compound  symmetry  functional  remark  result  experiment
delafossite CuCrO₂  -  revPBE  -  highest Γ phonon frequency (with NAC) 678 cm-1  -
chalcopyrite AgGaS₂  I4̄2d  r2SCANh  -  highest Γ phonon frequency (with NAC) 397 cm-1  -
scheelite-type PbMoO₄  -  PBEsol, harmonic, on the crystal relaxed again in that  -  highest Γ phonon frequency (with NAC) 877 cm-1  -
wurtzite BeO  P6₃mc  PBE0  -  highest Γ phonon frequency (with NAC) 1120 cm-1  zone-centre LO phonon 1097 cm⁻¹ (wurtzite (bromellite), E1)
rock-salt NaCl  Fm3̄m  PBE+D3  -  highest Γ phonon frequency (with NAC) 263 cm-1; νLO(Γ) 263 cm-1  zone-centre LO phonon 260 cm⁻¹ (at 77 or 295 K)
cubic PbF₂  Fm3̄m  HSE06+D3  -  highest Γ phonon frequency (with NAC) 333 cm-1; νLO(Γ) 333 cm-1  zone-centre LO phonon 340 cm⁻¹ (fluorite, 100 K)
cubic Ag₂MoO₄  Fd3̄m  HSE06 hybrid DFT  -  highest Γ phonon frequency (with NAC) 915 cm-1  -
orthorhombic Sb₂Se₃  -  r2SCAN+D3  -  highest Γ phonon frequency (with NAC) 232 cm-1  -
Cs2HfF6  P-3m1  r2SCAN+D3  -  highest Γ phonon frequency (with NAC) 584 cm-1  -
tetragonal HgCl  I4/mmm  HSE06+D3  -  highest Γ phonon frequency (with NAC) 289 cm-1  -
xenotime-type ScPO₄  -  B3LYP  -  highest Γ phonon frequency (with NAC) 1196 cm-1  -
orthorhombic KV₄O₁₀  Cmcm  vdW-DF2  the same as without the splitting, since it is a metal in vdW-DF2  highest Γ phonon frequency (with NAC) 1001 cm-1  -
monoclinic Ba₂CuTeO₆  C2/m  revPBE+D3  -  highest Γ phonon frequency (with NAC) 647 cm-1  -
ZrSiS  P4/nmm  optB86b-vdW  the same as without the splitting, since it is a metal in optB86b-vdW  highest Γ phonon frequency (with NAC) 345 cm-1  -
cubic BAs  F-43m  r2SCAN, harmonic  -  highest Γ phonon frequency (with NAC) 699 cm-1; transverse optical phonon frequency at the Γ point 697 cm-1  zone-centre LO phonon 714 cm⁻¹ (zinc blende, Raman scattering), zone-centre TO phonon 704 cm⁻¹ (zincblende, 11B-dominated mode in natural-isotope BAs, no LO-TO splitting observed, Raman spectroscopy)
rock-salt TiN  Fm-3m  HSE06 hybrid DFT  the same as without the splitting, since it is a metal in HSE06  highest Γ phonon frequency (with NAC) 550 cm-1  -